{"formula": "InAlGa2Mn2", "sg": "Pmm2", "case": "Pmm2-type order, 0% pairs of dissimilar atoms", "xc": "PBEsol", "density [g/cm³]": 6.527, "mean distance to the nearest neighbour [Å]": 2.501}
{"formula": "AgCu2PTe4", "sg": "Ama2", "xc": "PBEsol", "remark": "doubtful: it relaxed to a cell whose proportions differ from the given one's by over 8%", "energy of formation [eV per atom]": 0.09}
{"formula": "Ti2VNi3", "sg": "R-3m", "case": "+2% uniaxial strain along [1-100]", "xc": "PBEsol", "theoretical band gap [eV]": 0.00}
{"formula": "Ge2H12B2N2", "sg": "P21/c", "case": "at p = 3 GPa", "xc": "MS-PBEl", "mean electron mass [electron masses]": 0.59}
{"formula": "Nb4Ta5", "sg": "I4/mmm", "case": "+3% [001] uniaxial strain, lateral dimensions fixed", "xc": "PET-MAD-S 1.6 (machine-learned potential)", "energy relative to the unstrained cell [meV/atom]": 7.221, "uniaxial stress, positive in tension [GPa]": 4.289}
{"formula": "MoTa4Zr", "sg": "Amm2", "case": "+1.5% isotropic strain within the (010) plane", "xc": "PBEsol", "density of states within about 0.2 eV of the Fermi level [states/eV per atom]": 1.317, "energy relative to the unstrained cell [meV/atom]": 5.469, "mean in-plane stress, positive in tension [GPa]": 3.119}
{"formula": "B6NAs5", "sg": "Pmm2", "xc": "r2SCAN", "mean electron mass [electron masses]": 0.37}
{"formula": "C14H8S6", "sg": "P21/c", "case": "at p = 2 GPa", "xc": "vdW-DF-cx", "hole mass (harmonic mean over directions) [m_e]": 1.873}
{"formula": "CS2", "sg": "P42/mnm", "case": "at p = 2 GPa", "xc": "MGGAC", "theoretical smallest direct gap [eV]": 3.033}
{"formula": "TaV2C2", "sg": "P63/mmc", "xc": "PBEsol", "energy of formation [eV per atom]": -0.41}
{"formula": "Ca2MoO5", "sg": "C2", "case": "-2.25% biaxial strain in the (001) plane", "xc": "PBEsol0", "theoretical band gap [eV]": 5.30}
{"formula": "KCu2PSe4", "sg": "I222", "xc": "r2SCAN", "volume [Å³ per atom]": 25.5}